Task: estimate the r2SCAN+rVV10+SOC result for the (1 0 0) PtRu2GaAl2 surface in Cmmm, no. 65 (8.5 Å thick layer).
Answer: vacuum work function 4.91 eV

Task: estimate the optB86b-vdW result for a sheet of HfSeTe in P3m1 (1 layer).
Answer: vacuum work function 4.90 eV